Sn$_2$AsTe in R$\bar{3}$m by r2SCAN+rVV10 => bulk modulus B$_0$ 37 GPa
La3WO6Cl3 in P63/m, (12-30) surface by r2SCAN+rVV10 => surface formation energy 0.79 J/m2
(0001) Mg$_9$Zn$_3$As$_4$Te$_6$ surface in P3m1 by r2SCAN+rVV10 => surface formation energy 0.71 J/m2
ZrCoSi in Pnma by DFT (PBEsol) => D$_{calc}$ 6.86 g/cm3, decomposition energy ΔE$_d$ (compound minus competing phases) -48 meV/atom, N(E$_F$) 0.70 per eV per atom
MgZrS$_3$ in R$\bar{3}$, neutral sulfur vacancy, S-rich regime by r2SCAN+rVV10 => E$_{form}$ 4.13 eV
Cs3BS3 in R-3c by DFT (r2SCAN) => D$_{calc}$ 3.20 g/cm3, decomposition energy ΔE$_d$ (compound minus competing phases) 39 meV/atom, E$_{coh}$ per atom 3.65 eV per atom
Mg$_4$InGa$_7$Te$_{16}$ in P$\bar{4}$ by DFT (r2SCAN) => mean atomic volume 32.8 Å³/atom
(100) trirutile-type magnesium tantalate surface by PET-MAD, on structures that it relaxed and DFT didn't (remark: on (100), O next to Ta, H to O and Ta) => energy barrier for H$_2$O(ads) dissociation from a machine learning force field (MLFF), with structures optimised by the same model 0.23 eV, E$_{TS}$ for H$_2$O dissociation (relaxed and evaluated with an ML potential) -1.20 eV
(210) MgAuGa surface in Pnma by DFT (r2SCAN) => surface formation energy 0.74 J/m2
Lu$_2$TiO$_5$ in Pnma by hybrid DFT (HSE06) => formation energy -3.54 eV per atom
Li$_2$NiO$_3$ in Fddd by r2SCAN+U => calculated direct band gap 1.78 eV
Rh$_2$Pd$_5$Au$_6$Hg$_2$Cd$_{12}$ in Cmmm by DFT (r2SCAN) => D$_{calc}$ 12.53 g/cm3, decomposition energy ΔE$_d$ (compound minus competing phases) 31 meV/atom, N(E$_F$) 0.30 per eV per atom
Al$_4$C$_2$SeS in I$\bar{4}$ by DFT (r2SCAN) => formation energy -0.64 eV per atom
Ra$_2$Pa$_2$O$_7$ in Imma by DFT (r2SCAN) => G 50 GPa, modulus of elasticity 131 GPa
Pd6CuSn2 in P42/mnm by DFT (r2SCAN) => total magnetic moment per atom 0.00 μ_B/atom
Bi$_3$HfGeTa$_{11}$O$_{36}$ in P1 by r2SCANh (remark: with spin-orbit coupling) => decomposition energy ΔE$_d$ (compound minus competing phases) 46 meV/atom